First-principles data

Crystal  Symmetry  Case  Functional  Calculated band-gap energy [eV]
PtTe5  No. 65  external pressure of 4.5 GPa  hybrid DFT (HSE06)  0.00